trigonal Mo1 Nb1 Te4 [P3̄m1], +2% biaxial strain parallel to (0001) by rev-vdW-DF2 → density of states within about 0.4 eV of the Fermi level 0.464 states/eV per atom, mean in-plane stress, positive in tension 2.537 GPa
orthorhombic Nb11 W1 [Cmmm] by HSE → density of states within about 0.4 eV of the Fermi level 1.106 states/eV per atom
monoclinic Ca8 Ni3 Pb1 [Pm] by SCAN+rVV10 → density of states within about 0.4 eV of the Fermi level 0.825 states/eV per atom
Y6As5S [C2/m], +1% biaxial strain in the (001) plane by SCAN+rVV10 → density of states within about 0.4 eV of the Fermi level 0.164 states/eV per atom